First-principles data

compound; system; functional; remark; result
non-crystalline TiO₂ with 4.1 surface OH groups per square nanometer; "reaction C5H7O2* + H2 → Hacac + H* at a full inhibitor layer of acetylacetone (enol) (bound by Hacac + OH* → C5H7O2* + H2O; 2.0 per nm²), 1.46 nm² supercell, gas pressure 10 Pa"; transition-state theory on r²SCAN+rVV10; "this method missed its lab check on layers' densities and losses; one patch of a glass that a learned potential made"; log10 of the reaction probability per collision (250 °C) -19.3
the gas-phase protolysis MoO2Cl2 + (CH3)2NNH2 → MoO2(CH3N(CH3)NH)Cl + HCl; -; transition-state theory with Eckart tunneling on ωB97M-V//ωB97X-D3(BJ); this method missed its lab check on rates; "log10 of the reaction probability per collision (100 °C, high-pressure limit) -8.1; log10 of the reaction probability per collision (200 °C, high-pressure limit) -7.7; log10 of the reaction probability per collision (300 °C, high-pressure limit) -7.5; log10 of the reaction probability per collision (400 °C, high-pressure limit) -7.3"
gas-phase reaction MoOF4 + SiH3OH → MoO(OSiH3)F3 + HF; "second reactant: a molecular model of a lone silanol, in its smallest model; surface modeled: silica"; transition-state theory with Eckart tunneling on ωB97M-V//ωB97X-D3(BJ); not checked against measurements; "log10 of the reaction probability per collision (100 °C, high-pressure limit) -7.0; log10 of the reaction probability per collision (200 °C, high-pressure limit) -6.6; log10 of the reaction probability per collision (300 °C, high-pressure limit) -6.3; log10 of the reaction probability per collision (400 °C, high-pressure limit) -6.1"
non-crystalline Ta₂O₅ with 4.7 surface OH groups per square nanometer; "reaction [C6H6N]* + MoCl5 → Cl* + [C6H6N]MoCl4 at a full inhibitor layer of aniline (bound by aniline + OH* → C6H6N* + H2O; 3.9 per nm²), less one molecule per cell,, 1.27 nm² supercell, gas pressure 10 Pa"; transition-state theory on optB88-vdW//r²SCAN+rVV10; "not checked against measurements; an unconfirmed saddle; one patch of a glass that a learned potential made; the slab has a lower form; with estimated vibrations"; log10 of the reaction probability per collision (400 °C) -1.8
the gas-phase reaction MoO2Br2 + Si(NH2)(OSiH3)3 → MoO(NHSi(OSiH3)3)(OH)Br2; "second reactant: a molecular model of an amino group on oxide; surface modeled: silicon oxynitride"; transition-state theory with Eckart tunneling on ωB97M-V//ωB97X-D3(BJ); "not checked against measurements; another of the model's groups binds in the highest saddle, which may lie too low"; "log10 of the reaction probability per collision (100 °C, high-pressure limit) -19.9; log10 of the reaction probability per collision (200 °C, high-pressure limit) -17.6; log10 of the reaction probability per collision (300 °C, high-pressure limit) -16.0; log10 of the reaction probability per collision (400 °C, high-pressure limit) -14.8"
reaction of RhCl(CO)₂ with H₂O₂ to form Rh(OOH)(CO)₂ and HCl in the gas phase; -; transition-state theory with Eckart tunneling on ωB97M-V//ωB97X-D3(BJ); this method missed its lab check on rates; "log10 of the reaction probability per collision (100 °C, high-pressure limit) -7.5; log10 of the reaction probability per collision (200 °C, high-pressure limit) -7.0; log10 of the reaction probability per collision (300 °C, high-pressure limit) -6.7; log10 of the reaction probability per collision (400 °C, high-pressure limit) -6.5"
gas-phase reaction Hf(CH3O)3Cp + SiH(OSiH3)3 → Hf(Si(OSiH3)3)(CH3O)2Cp + CH3OH; "second reactant: a molecular model of a hydride; surface modeled: silica"; transition-state theory with Eckart tunneling on ωB97M-V//ωB97X-D3(BJ); not checked against measurements; "log10 of the reaction probability per collision (100 °C, high-pressure limit) -28.8; log10 of the reaction probability per collision (200 °C, high-pressure limit) -24.3; log10 of the reaction probability per collision (300 °C, high-pressure limit) -21.3; log10 of the reaction probability per collision (400 °C, high-pressure limit) -19.2"
gas-phase ligand exchange between SiHCl₃ and SiH₂Cl₂ to form SiCl₄ and SiH₃Cl; -; transition-state theory with Eckart tunneling on ωB97M-V//ωB97X-D3(BJ); not checked against measurements; "log10 of the reaction probability per collision (100 °C, high-pressure limit) -31.6; log10 of the reaction probability per collision (200 °C, high-pressure limit) -26.1; log10 of the reaction probability per collision (300 °C, high-pressure limit) -22.5; log10 of the reaction probability per collision (400 °C, high-pressure limit) -19.9"
bare (0001) face of ruthenium; "reaction C4H10O3P* + H2O → BuPO3H2 + OH* at a full inhibitor layer of butylphosphonic acid (bound by BuPO3H2 → PC4H10O3* + ½ H2; 5.7 per nm²), 1.57 nm² supercell, gas pressure 10 Pa"; transition-state theory on r²SCAN+rVV10; "this method missed its lab check on layers' densities and losses; a higher saddle may lie on the way; a lower path may exist"; log10 of the reaction probability per collision (250 °C) -15.3
the gas-phase reaction MoCl5 + Si(OCH3)(OSiH3)3 → Mo(OSi(OSiH3)3)Cl4 + CH3Cl; "second reactant: a molecular model of a methoxy group; surface modeled: silica"; transition-state theory with Eckart tunneling on ωB97M-V//ωB97X-D3(BJ); not checked against measurements; "log10 of the reaction probability per collision (100 °C, high-pressure limit) -28.6; log10 of the reaction probability per collision (200 °C, high-pressure limit) -24.2; log10 of the reaction probability per collision (300 °C, high-pressure limit) -21.2; log10 of the reaction probability per collision (400 °C, high-pressure limit) -19.1"
gas-phase reaction HfCpCl3 + cyclo[NHSiH2NHSiH2] → Hf(NHSiH2NHSiH2Cl)CpCl2; "second reactant: a molecular model of a silazane ring of two Si; surface modeled: silicon nitride"; transition-state theory with Eckart tunneling on ωB97M-V//ωB97X-D3(BJ); "not checked against measurements; a structure keeps a stray imaginary mode; overstated, as the saddle lies below the reactants"; "log10 of the reaction probability per collision (100 °C, high-pressure limit) -5.8; log10 of the reaction probability per collision (200 °C, high-pressure limit) -6.1; log10 of the reaction probability per collision (300 °C, high-pressure limit) -6.3; log10 of the reaction probability per collision (400 °C, high-pressure limit) -6.4"
non-crystalline Al₂O₃ with 7.2 surface OH groups per square nanometer; "reaction Mo(C6H6)2 → Mo(C6H6)* + C6H6 at a full inhibitor layer of acetic acid (bound by AcOH + OH* → C2H3O2* + H2O; 5.4 per nm²), less one molecule per cell,, 1.11 nm² supercell, gas pressure 10 Pa"; transition-state theory on HSE06-D3(BJ)//r²SCAN+rVV10; "not checked against measurements; a lower path may exist; a structure isn't fully relaxed; an unconfirmed saddle; one patch of a glass that a learned potential made; the reference layer relaxed to a lower form; the slab has a lower form; with estimated vibrations"; log10 of the reaction probability per collision (250 °C) -23.0
bare (0001) face of cobalt; "reaction Ru(tmm)(CO)3 → Ru(tmm)(CO)2* + CO* (Ru(tmm)(CO)3 = tricarbonyl(trimethylenemethane)ruthenium) at a full inhibitor layer of aniline (bound by aniline → C6H6N* + ½ H2; 2.0 per nm²), less one molecule per cell,, 1.47 nm² supercell, gas pressure 10 Pa"; transition-state theory on r²SCAN+rVV10; "not checked against measurements; from a constrained structure, not a true saddle; with estimated vibrations"; log10 of the reaction probability per collision (250 °C) 0.0
non-crystalline HfO₂ with 6.7 surface OH groups per square nanometer; "reaction O-H* + MoCl5 → O-MoCl4* + HCl at a full inhibitor layer of butanethiol (bound by BuSH + OH* → C4H9S* + H2O; 3.3 per nm²), less one molecule per cell,, 1.19 nm² supercell, gas pressure 10 Pa"; transition-state theory on HSE06-D3(BJ)//r²SCAN+rVV10; "not checked against measurements; one patch of a glass that a learned potential made; with estimated vibrations"; log10 of the reaction probability per collision (400 °C) 0.0
non-crystalline SiO₂ with 4.1 surface OH groups per square nanometer; "reaction O-H* + Ru(acac)3 → O-Ru(acac)2* + Hacac (Ru(acac)3 = tris(acetylacetonato)ruthenium) at a full inhibitor layer of (dimethylamino)trimethylsilane (bound by SiMe3(NMe2) + H* → SiC3H9* + C2H7N; 2.8 per nm²), 1.45 nm² supercell, gas pressure 10 Pa"; transition-state theory on HSE06-D3(BJ)//r²SCAN+rVV10; "not checked against measurements; from a constrained structure, not a true saddle; one patch of a glass that a learned potential made; the slab has a lower form; with estimated vibrations"; log10 of the reaction probability per collision (250 °C) -39.5
gas-phase reaction SiCl3(CH2CH2CH3) + Si(OH)2(OSiH3)2 → Si(OH)(OSiH3)2(OSiCl2(CH2CH2CH3)) + HCl; "second reactant: a molecular model of a geminal silanol; surface modeled: silica"; transition-state theory with Eckart tunneling on ωB97M-V//ωB97X-D3(BJ); "not checked against measurements; part of the path wasn't followed, so the barrier may be higher"; "log10 of the reaction probability per collision (100 °C, high-pressure limit) -15.5; log10 of the reaction probability per collision (200 °C, high-pressure limit) -13.9; log10 of the reaction probability per collision (300 °C, high-pressure limit) -12.9; log10 of the reaction probability per collision (400 °C, high-pressure limit) -12.2"
the gas-phase addition Nb((CH3)3CN)(N(CH3)2)3 + NH3 → Nb((CH3)3CNH)(N(CH3)2)3(NH2); -; transition-state theory with Eckart tunneling on ωB97M-V//ωB97X-D3(BJ); "not checked against measurements; may be far slower at low pressure"; "log10 of the reaction probability per collision (100 °C, high-pressure limit) -14.5; log10 of the reaction probability per collision (200 °C, high-pressure limit) -12.5; log10 of the reaction probability per collision (300 °C, high-pressure limit) -11.1; log10 of the reaction probability per collision (400 °C, high-pressure limit) -10.0"
bare W(110); "reaction [O]* + Mo(CO)6 → [O]Mo(CO)5* + CO at a full inhibitor layer of CF3COOH (bound by CF3COOH → C2OF3* + O* + ½ H2; 3.4 per nm²), 1.48 nm² cell, gas at 10 Pa"; transition-state theory on optB88-vdW//r²SCAN+rVV10; "not checked against measurements; no saddle was found; the products lie above the transition state; with estimated vibrations"; log10 of the reaction probability per collision (250 °C) -10.8
gas-phase silylation Rh(C2H4)2(acac) + SiH4 → Rh(C2H4)2(SiH3) + Hacac; Hacac: acetylacetone (enol), acac: acetylacetonate; transition-state theory with Eckart tunneling on ωB97M-V//ωB97X-D3(BJ); not checked against measurements; "log10 of the reaction probability per collision (100 °C, high-pressure limit) -17.9; log10 of the reaction probability per collision (200 °C, high-pressure limit) -14.7; log10 of the reaction probability per collision (300 °C, high-pressure limit) -12.6; log10 of the reaction probability per collision (400 °C, high-pressure limit) -11.1"
a-MoO₃ surface (4.1 OH nm⁻²) representing the native oxide of molybdenum; reaction O-H* + Hf(MeCp)2Me(OMe) → O-Hf(MeCp)2Me* + MeOH (Hf(MeCp)2Me(OMe) = methoxo(methyl)bis(methylcyclopentadienyl)hafnium), 1.46 nm² supercell, gas pressure 10 Pa; transition-state theory on rev-vdW-DF2//r²SCAN+rVV10; "this method missed its lab check on sticking probabilities; a lower, reacted state exists; an upper limit; from a constrained structure, not a true saddle; one patch of a glass that a learned potential made; with estimated vibrations"; log10 of the reaction probability per collision (250 °C) -1.0
the gas-phase reaction MoO2Br2 + Si(NH2)4 → MoO(NHSi(NH2)3)(OH)Br2; "second reactant: a molecular model of an amino group; surface modeled: silicon nitride"; transition-state theory with Eckart tunneling on ωB97M-V//ωB97X-D3(BJ) (ωB97X-V for some structures); "not checked against measurements; another of the model's groups binds in the highest saddle, which may lie too low"; "log10 of the reaction probability per collision (100 °C, high-pressure limit) -14.0; log10 of the reaction probability per collision (200 °C, high-pressure limit) -12.5; log10 of the reaction probability per collision (300 °C, high-pressure limit) -11.4; log10 of the reaction probability per collision (400 °C, high-pressure limit) -10.7"
a-Si₂N₂O with NH₂, OH and NH surface densities of 1.7, 3.4 and 3.4 nm⁻²; reaction O-H* + BCl3 → O-BCl2* + HCl, 1.18 nm² supercell, gas pressure 10 Pa; transition-state theory on ωB97M-V//r²SCAN+rVV10; "r2SCAN+rVV10 missed its lab check on sticking probabilities; a lower path may exist; a proton moves first, over the path's highest saddle; its edge-sharing tetrahedra may be unusually reactive; one patch of a glass that a learned potential made; the slab has a lower form"; log10 of the reaction probability per collision (250 °C) 0.0
bare (110) face of molybdenum; "reaction MoCl5 → MoCl4* + Cl* at a full inhibitor layer of p-toluidine (bound by toluidine → C7H8N* + ½ H2; 2.0 per nm²), less one molecule per cell,, 1.54 nm² supercell, gas pressure 10 Pa"; transition-state theory on optB88-vdW//r²SCAN+rVV10; "not checked against measurements; an upper limit; with estimated vibrations"; log10 of the reaction probability per collision (400 °C) 0.0
gas-phase abstraction Si(CH3)3(N(CH3)2) + OH → Si(CH2)(CH3)2(N(CH3)2) + H2O; -; transition-state theory with Eckart tunneling on ωB97M-V//ωB97X-D3(BJ); -; "log10 of the reaction probability per collision (100 °C, high-pressure limit) -3.9; log10 of the reaction probability per collision (200 °C, high-pressure limit) -4.0; log10 of the reaction probability per collision (300 °C, high-pressure limit) -4.1; log10 of the reaction probability per collision (400 °C, high-pressure limit) -4.1"
gas-phase protolysis Ir(C2H4)2Cp + HCOOH → Ir(C2H4)2(HCOO) + CpH; -; transition-state theory with Eckart tunneling on ωB97M-V//ωB97X-D3(BJ); this method missed its lab check on rates; "log10 of the reaction probability per collision (100 °C, high-pressure limit) -22.9; log10 of the reaction probability per collision (200 °C, high-pressure limit) -19.4; log10 of the reaction probability per collision (300 °C, high-pressure limit) -17.1; log10 of the reaction probability per collision (400 °C, high-pressure limit) -15.4"
gas-phase reaction Hf(CH3)2Cp2 + Si(OH)2(OSiH3)2 → Hf(OSi(OH)(OSiH3)2)(CH3)2Cp + CpH; "second reactant: a molecular model of a geminal silanol; surface modeled: silica"; transition-state theory with Eckart tunneling on ωB97M-V//ωB97X-D3(BJ); "not checked against measurements; part of the path wasn't followed, so the barrier may be higher"; "log10 of the reaction probability per collision (100 °C, high-pressure limit) -15.3; log10 of the reaction probability per collision (200 °C, high-pressure limit) -13.8; log10 of the reaction probability per collision (300 °C, high-pressure limit) -12.8; log10 of the reaction probability per collision (400 °C, high-pressure limit) -12.1"
the gas-phase reaction WCl5 + Si(CH3)(OSiH3)3 → W(CH3)Cl4 + SiCl(OSiH3)3; "second reactant: a molecular model of a methyl; surface modeled: a low-k organosilicate"; transition-state theory with Eckart tunneling on ωB97M-V//ωB97X-D3(BJ); "not checked against measurements; strong spin-orbit coupling is left out"; "log10 of the reaction probability per collision (100 °C, high-pressure limit) -26.8; log10 of the reaction probability per collision (200 °C, high-pressure limit) -22.6; log10 of the reaction probability per collision (300 °C, high-pressure limit) -19.8; log10 of the reaction probability per collision (400 °C, high-pressure limit) -17.9"
gas-phase ligand exchange Ir(acac)(CO)2 + AlH3 → IrH(CO)2 + AlH2(acac); acac: acetylacetonate; transition-state theory with Eckart tunneling on ωB97M-V//ωB97X-D3(BJ); "not checked against measurements; in ωB97M-V at 300 °C it's limited by collisions, so only an upper bound; part of the path wasn't followed, so the barrier may be higher; overstated, as the saddle lies below the reactants"; "log10 of the reaction probability per collision (100 °C, high-pressure limit) 0.0; log10 of the reaction probability per collision (200 °C, high-pressure limit) 0.0; log10 of the reaction probability per collision (300 °C, high-pressure limit) -0.1; log10 of the reaction probability per collision (400 °C, high-pressure limit) -0.5"
gas-phase silylation TiCpCl3 + SiH4 → Ti(SiH3)CpCl2 + HCl; -; transition-state theory with Eckart tunneling on ωB97M-V//ωB97X-D3(BJ); not checked against measurements; "log10 of the reaction probability per collision (100 °C, high-pressure limit) -31.2; log10 of the reaction probability per collision (200 °C, high-pressure limit) -25.6; log10 of the reaction probability per collision (300 °C, high-pressure limit) -21.9; log10 of the reaction probability per collision (400 °C, high-pressure limit) -19.3"
bare TiN(100); "reaction [C2H5O]* + MoO2Cl2 → Cl* + [C2H5O]MoO2Cl at a full inhibitor layer of ethanol (bound by EtOH → C2H5O* + ½ H2; 6.7 per nm²), less one molecule per cell,, 1.78 nm² cell, gas at 10 Pa"; transition-state theory on rev-vdW-DF2//r²SCAN+rVV10; "not checked against measurements; no saddle was found; the products lie above the transition state; with estimated vibrations"; log10 of the reaction probability per collision (400 °C) -0.2
the gas-phase reaction Hf(CH3)2Cp2 + cyclo[CH2SiH2CH2SiH2] → Hf(CH2SiH2CH2SiH2(cyclo[CHCHCHCHCH]))(CH3)2Cp; "second reactant: a molecular model of a carbosilane ring of two Si; surface modeled: a low-k organosilicate"; transition-state theory with Eckart tunneling on ωB97M-V//ωB97X-D3(BJ); "not checked against measurements; another of the model's groups binds in the highest saddle, which may lie too low; part of the path wasn't followed, so the barrier may be higher"; "log10 of the reaction probability per collision (100 °C, high-pressure limit) -36.3; log10 of the reaction probability per collision (200 °C, high-pressure limit) -30.0; log10 of the reaction probability per collision (300 °C, high-pressure limit) -25.9; log10 of the reaction probability per collision (400 °C, high-pressure limit) -23.0"
gas-phase ligand exchange Zn(CH3)2 + Zn(C2H5)2 → Zn(C2H5)(CH3) + Zn(C2H5)(CH3); -; transition-state theory with Eckart tunneling on ωB97M-V//ωB97X-D3(BJ); not checked against measurements; "log10 of the reaction probability per collision (100 °C, high-pressure limit) -7.4; log10 of the reaction probability per collision (200 °C, high-pressure limit) -6.9; log10 of the reaction probability per collision (300 °C, high-pressure limit) -6.6; log10 of the reaction probability per collision (400 °C, high-pressure limit) -6.4"